compound	space group	case	experimental value	functional	result
SrNbVO6	Pna21	-	-	r²SCAN	cell volume per atom 12.9 Å³ per atom
Co3O2(TeO3)	P-1	-	-	r2SCAN+U+rVV10	cell volume per atom 11.7 Å³ per atom
Fe11CuAl22	P4/mmm	double counting: fixed, bands: r2scan, kelvin: 600	-	r2SCAN+DMFT at 600 K with a fixed double counting, paramagnetic	energy gap from paramagnetic DMFT 0.0 eV; m*/m_band (DMFT) 1.16
MnVI4	Fdd2	-	-	r2SCAN+U+rVV10	largest altermagnetic band splitting 0.25 eV; avg. altermagnetic splitting ΔE_avg 0.043 eV; energy of the lowest non-altermagnetic order relative to the lowest altermagnetic order 0.9 meV per magnetic atom
AlSi5B23	P1	-	-	r2SCAN+rVV10	cell volume per atom 9.8 Å³ per atom
AgIn2SbTe2	I-4m2	-	-	r2SCAN+rVV10	cell volume per atom 33.9 Å³ per atom
MgMo2Se7	P21/c	-	-	r2SCAN+rVV10	formation enthalpy -0.69 eV atom⁻¹
YCoC2	Amm2	(102) surface, no spin	-	r²SCAN	specific surface energy 1.75 J m⁻²
AcFeGe2	Cmcm	-	-	r²SCAN	mass density 8.13 g/cc; cohesive energy (E_coh) 4.48 eV atom⁻¹; Fermi-level density of states 0.242 per eV per atom
SrCaTiO4	P4/nmm	-	-	HSE	theoretical energy band gap 3.48 eV
ZrV2S5	P-1	-	-	r2SCAN+rVV10	mass density 3.88 g/cc; decomposition energy (negative if stable) 22 meV atom⁻¹; cohesive energy (E_coh) 5.34 eV atom⁻¹; Fermi-level density of states 0.16 per eV per atom
MgHgSeS	R3m	-	-	derived from AFQMC on cohesion (with the RPA's size correction)	correlation part of the cohesive energy 1.14 eV atom⁻¹
brezinaite (Cr3S4)	C2/m	-	-	HSE	theoretical minimum direct band gap 0.69 eV
CoInIrS4	P4122	-	-	r2SCAN+rVV10	cell volume per atom 19.0 Å³ per atom
Mg8Fe2O11	C222	-	-	r²SCAN	cell volume per atom 9.7 Å³ per atom
Na6Li2Co5MnW6O28	Cm	-	-	r2SCAN+U	spin-spiral stabilization energy relative to the most stable collinear configuration 1.5 meV per magnetic atom; spin rotation per unit length along the spiral propagation direction 441 ° per nm; modulation period of the spiral spin structure 8 Å; angle away from parallel or antiparallel alignment for the spiral's nearest rotating spins 79 deg
MnNbN	P4/nmm	double counting: following, bands: pbesol, kelvin: 600	-	PBEsol+DMFT at 600 K, paramagnetic	energy gap from paramagnetic DMFT 0.0 eV; m*/m_band (DMFT) 2.59; DMFT Sommerfeld coefficient per mole of formula units 28.4 mJ/(mol K²); maximum persistent local moment μ_loc (one Cartesian component, paramagnetic DMFT) 1.19 μB; maximum instantaneous local moment along a single axis (DMFT) 2.23 μB
CrSi2	Fddd	-	CrSi2 (P6222): formation enthalpy -23.1 kcal/mol (298 K)	r²SCAN	formation enthalpy -0.20 eV atom⁻¹
Mn2WO6	Cm	-	-	r2SCAN+U	stabilization energy of the most stable spin configuration found, collinear or not, relative to the trial's own configuration 0.0 meV per magnetic atom; noncollinear stabilization energy with the crystal structure held fixed 0.0 meV per magnetic atom; energy gain of noncollinear order over the lowest collinear state 0.0 meV per magnetic atom; energy gain of noncoplanar order over the lowest coplanar or collinear state 0.0 meV per magnetic atom; stabilisation of the most favourable collinear or non-collinear magnetic structure with respect to FM 0.0 meV per magnetic atom; magnetisation with non-collinear order allowed 0.76 T
Ra2SiO4	C2/m	-	-	r²SCAN	bulk modulus 68 GPa
Mn4Ir3Ge	Pmmm	-	-	r²SCAN	shear modulus 86 GPa; Young's modulus (Y) 221 GPa
Hf2V3FeC2	P4mm	double counting: fixed, bands: pbesol, kelvin: 600	-	PBEsol+DMFT at 600 K with a fixed double counting, paramagnetic	energy gap from paramagnetic DMFT 0.0 eV; m*/m_band (DMFT) 1.51; DMFT Sommerfeld coefficient per mole of formula units 21.1 mJ/(mol K²); maximum persistent local moment μ_loc (one Cartesian component, paramagnetic DMFT) 0.54 μB; maximum instantaneous local moment along a single axis (DMFT) 1.89 μB
Ba2GeSiP4	P1	-	-	r²SCAN	mass density 4.05 g/cc; decomposition energy (negative if stable) 232 meV atom⁻¹; cohesive energy (E_coh) 3.88 eV atom⁻¹
InV2O4	I41/amd	-	-	HSE	average altermagnetic spin splitting (HSE06) 0.171 eV